[r2SCAN+rVV10] HgAs2O6 (P-31m), +2.25% biaxial strain in the (0001) plane: lowest optical phonon at the zone centre (negative if imaginary) = 103.6 cm⁻¹
[DFT (PBEsol)] GaAlN2 (P4/mmm): lowest optical phonon at the zone centre (negative if imaginary) = 223.4 cm⁻¹
[MACE-MPA-0 (machine-learned potential)] WMo3O8 (R-3): lowest optical phonon at the zone centre (negative if imaginary) = 117.0 cm⁻¹
[DFT (PBE)] hexagonal CdTe, -1% biaxial strain in the (0001) plane: lowest optical phonon at the zone centre (negative if imaginary) = 23.87 cm⁻¹
[DFT-LDA] Zn3SiTe (Pmmm): lowest optical phonon at the zone centre (negative if imaginary) = -97.93 cm⁻¹
[DFT-LDA] Sn2GeSi (Pmm2), -2% biaxial strain in the (001) plane: lowest optical phonon at the zone centre (negative if imaginary) = 44.74 cm⁻¹
[DFT-LDA] CuAu-type InGaAs2, at 6 GPa: lowest optical phonon at the zone centre (negative if imaginary) = 44.49 cm⁻¹
[EAM (force field)] TiCu (R-3m) (remark: doubtful: it relaxed to a cell whose proportions differ from the given one's by over 8%): lowest optical phonon at the zone centre (negative if imaginary) = 117.3 cm⁻¹